First-principles data

Task: estimate the r2SCAN result for a (1 0 0)-oriented orthorhombic Mn2FeSn surface (Imm2, orthorhombic).
Answer: work function φ 4.10 eV

Q: What does r2SCAN give for monoclinic SbAs2Se6 (C2/c, monoclinic)?
A: The theoretical density is 5.19 g/cc, the formation energy ΔEcp relative to the most competing phases is 122 meV atom⁻¹, the E_coh is 2.64 eV/atom and the electronic density of states at the Fermi level N(EF) is 0.32 per eV per atom.

Task: estimate the r2SCAN+rVV10 result for monoclinic SrCaTbBiO6 (P21, monoclinic).
Answer: theoretical density 6.87 g/cc and formation energy ΔEcp relative to the most competing phases 5 meV atom⁻¹

Q: What does HSE06 give for tetragonal Tl2CdGeTe4 (I-42m, tetragonal)?
A: The calculated band gap Eg is 0.98 eV.